Ag4AlSn (P4/mmm) / DFT (r2SCAN) / R at λ = 450 nm 72 % / R at λ = 550 nm 75 % / R at λ = 633 nm 74 % / R at λ = 650 nm 75 %
Y₂CdGe₂ (P4/mbm, tetragonal) / DFT (r2SCAN) / R at λ = 450 nm 50 % / R at λ = 550 nm 50 % / R at λ = 633 nm 48 % / R at λ = 650 nm 47 %
LaAu₂As₂ (I4/mmm, tetragonal) / DFT (r2SCAN) / R at λ = 450 nm 49 % / R at λ = 550 nm 53 % / R at λ = 633 nm 52 % / R at λ = 650 nm 52 %
EuAu₅ (P6/mmm, hexagonal) / DFT (r2SCAN) / R at λ = 450 nm 46 % / R at λ = 550 nm 59 % / R at λ = 633 nm 61 % / R at λ = 650 nm 61 %
hexagonal close-packed Re / DFT (r2SCAN) / R at λ = 450 nm 59 % / R at λ = 550 nm 54 % / R at λ = 633 nm 55 % / R at λ = 650 nm 55 %
Sc₄GaAsTe₂ (P2/m, monoclinic) / DFT (r2SCAN) / R at λ = 450 nm 39 % / R at λ = 550 nm 35 % / R at λ = 633 nm 38 % / R at λ = 650 nm 39 %
Ca₃NbPd₁₂ (P4/mmm, tetragonal) / DFT (r2SCAN) / R at λ = 450 nm 49 % / R at λ = 550 nm 53 % / R at λ = 633 nm 58 % / R at λ = 650 nm 57 %
Sc₂Co₃Pd (P6₃/mmc, hexagonal) / DFT (r2SCAN) / R at λ = 450 nm 54 % / R at λ = 550 nm 57 % / R at λ = 633 nm 60 % / R at λ = 650 nm 60 %
TiV₃Fe₄ (P4/mmm, tetragonal) / DFT (r2SCAN) / R at λ = 450 nm 52 % / R at λ = 550 nm 46 % / R at λ = 633 nm 50 % / R at λ = 650 nm 50 %
YPd₂AgGa₂ (P3̄m1, trigonal) / DFT (r2SCAN) / R at λ = 450 nm 34 % / R at λ = 550 nm 73 % / R at λ = 633 nm 77 % / R at λ = 650 nm 77 %
AuSbTe2 (R-3m) / r2SCAN+rVV10 / R at λ = 450 nm 84 % / R at λ = 550 nm 84 % / R at λ = 633 nm 83 % / R at λ = 650 nm 82 %
YAgGa (Imm2) / DFT (r2SCAN) / R at λ = 450 nm 42 % / R at λ = 550 nm 51 % / R at λ = 633 nm 56 % / R at λ = 650 nm 57 %
FeRh4Zn2Ga (P4/mmm) / DFT (r2SCAN) / R at λ = 450 nm 57 % / R at λ = 550 nm 55 % / R at λ = 633 nm 55 % / R at λ = 650 nm 55 %
Sc₆RhBi₂ (P6̄2m, hexagonal) / DFT (r2SCAN) / R at λ = 450 nm 41 % / R at λ = 550 nm 37 % / R at λ = 633 nm 41 % / R at λ = 650 nm 41 %
Ca₂Pt₈Si (Amm2, orthorhombic) / DFT (r2SCAN) / R at λ = 450 nm 57 % / R at λ = 550 nm 61 % / R at λ = 633 nm 63 % / R at λ = 650 nm 63 %
LaFeAl₅ (P4/mmm, tetragonal) / DFT (r2SCAN) / R at λ = 450 nm 53 % / R at λ = 550 nm 57 % / R at λ = 633 nm 59 % / R at λ = 650 nm 59 %
Zr₄AlSi (P4/mcc, tetragonal) / DFT (r2SCAN) / R at λ = 450 nm 48 % / R at λ = 550 nm 53 % / R at λ = 633 nm 52 % / R at λ = 650 nm 52 %
Nb₆Ir₇Al₁₆ (Fm3̄m, cubic) / DFT (r2SCAN) / R at λ = 450 nm 51 % / R at λ = 550 nm 56 % / R at λ = 633 nm 52 % / R at λ = 650 nm 52 %
ScPd₁₅Cu₄ (P4/mmm, tetragonal) / DFT (r2SCAN) / R at λ = 450 nm 61 % / R at λ = 550 nm 63 % / R at λ = 633 nm 65 % / R at λ = 650 nm 65 %
AuTaS₂ (P6₃/mmc, hexagonal) / DFT (r2SCAN) / R at λ = 450 nm 31 % / R at λ = 550 nm 43 % / R at λ = 633 nm 43 % / R at λ = 650 nm 43 %
La₃Co₂(CN)₂N (I4/mmm, tetragonal) / DFT (r2SCAN) / R at λ = 450 nm 37 % / R at λ = 550 nm 37 % / R at λ = 633 nm 37 % / R at λ = 650 nm 37 %
ScPtCu (Cmcm, orthorhombic) / DFT (r2SCAN) / R at λ = 450 nm 43 % / R at λ = 550 nm 45 % / R at λ = 633 nm 44 % / R at λ = 650 nm 44 %
L10 MnAl / DFT (r2SCAN) / R at λ = 450 nm 46 % / R at λ = 550 nm 48 % / R at λ = 633 nm 53 % / R at λ = 650 nm 54 %
BaCuSb2 (P4/nmm) / r2SCAN+rVV10 / R at λ = 450 nm 32 % / R at λ = 550 nm 27 % / R at λ = 633 nm 50 % / R at λ = 650 nm 54 %